First-principles data

crystal; space group; experiment; method; result
SmInS3; Pmc21; SmInS3 (orthorhombic, Pbam): density = 5.04 g/cm³ (X-ray density); r²SCAN; "calculated density 5.14 g/cm³; formation energy ΔE_cp relative to the most competing phases 19 meV per atom"
intermetallic Zr4AuIn3; No. 123; -; r²SCAN; "calculated density 8.83 g/cm³; formation energy ΔE_cp relative to the most competing phases 9 meV per atom; cohesive energy of the solid 4.63 eV/atom; DOS at the Fermi level 0.57 per eV per atom"